Calculated properties

Compound, Case, Functional, Length of the new O-H bond in the product [Å]
α-cristobalite SiO2(101) with 2.4 OSiMe3 and 2.4 OH per nm², "etch step (*O)Si(CH3)3 + H2O(g) → *OH + Si(CH3)3(OH)(g) (H2O breaking the last Si-O back bond), 1.63 nm² cell", r²SCAN+rVV10, 0.97